formula  case  theory  remark  reaction barrier measured from the adsorbed initial state [eV]  TS energy relative to isolated reactants [eV]  reverse activation energy [eV]
a-Si3N4 with 4.3 NH2/nm² and 4.3 NH/nm²  etch step (*N)2(*NH)Si(OH) + H2O(g) → (*N)(*NH)Si(OH)2 + *NH (H2O breaking the Si-N back bond (to *N)), at the Si that starts bonded to O at 1.64, N at 1.71, N at 1.79 and N at 1.86 Å, whose 1.86 Å bond breaks, 1.16 nm² cell  RPBE//r²SCAN+rVV10  r2SCAN+rVV10 missed its lab check on barriers; a higher saddle may lie on the way; its edge-sharing tetrahedra may be unusually reactive; one patch of a glass that a learned potential made; one site of one small amorphous model; the surface is metastable, as it has a lower form  1.77  1.41  2.72